Simulation summary

NaCl-type NaH(100) with an orthorhombic LaRh(010) overlayer; r2SCAN+rVV10 with HSE06 band edges (remark: this method failed a lab check: a barrier's change between two metals on one substrate); Schottky barrier to the conduction band: 1.65 eV; Schottky barrier to the valence band: 3.25 eV
NbCo2Ga on GaN(0001); r2SCAN with HSE06 band edges (remark: this method failed its lab check); Schottky barrier to the conduction band: 0.77 eV; Schottky barrier to the valence band: 2.38 eV
a-HfO2 on SiGe3; r2SCAN with hybrid band edges (remark: a learned potential made the glass; this method failed its lab check); conduction band discontinuity (insulator relative to the semiconductor): 2.486 eV; valence band discontinuity (barrier for holes): 2.929 eV
a-SiO0.8N0.8 on 4H-SiC; r2SCAN with hybrid band edges (remark: a learned potential made the glass; this method failed a lab check: barrier for electrons); conduction band discontinuity (insulator relative to the semiconductor): 2.359 eV
Ru2Si on a CdSe(10-10) substrate; r2SCAN with HSE06 band edges (remark: this method failed a lab check: a barrier's change between two contacts on one III–V crystal; this method failed a lab check: a barrier's change between two nitrides or other such compounds on Si or Ge); Schottky barrier to the conduction band: 0.13 eV; Schottky barrier to the valence band: 1.28 eV
Nb3Rh on an In2AsP(110) substrate; r2SCAN with HSE06 band edges (remark: this method failed its lab check); Schottky barrier to the conduction band: 0.02 eV; Schottky barrier to the valence band: 0.73 eV
Lu on a CdS(000-1) substrate; r2SCAN with HSE06 band edges (remark: this method failed a lab check: a barrier's change between two contacts on one III–V crystal; this method failed a lab check: a barrier's change between two nitrides or other such compounds on Si or Ge); Schottky barrier to the conduction band: -0.82 eV; Schottky barrier to the valence band: 2.98 eV
Pnma PtGe(001) on P4/nmm SrTiN2(001); r2SCAN+rVV10 with HSE06 band edges (remark: this method failed a lab check: a barrier's change between two metals on one substrate); Schottky barrier to the conduction band: 0.24 eV; Schottky barrier to the valence band: 1.67 eV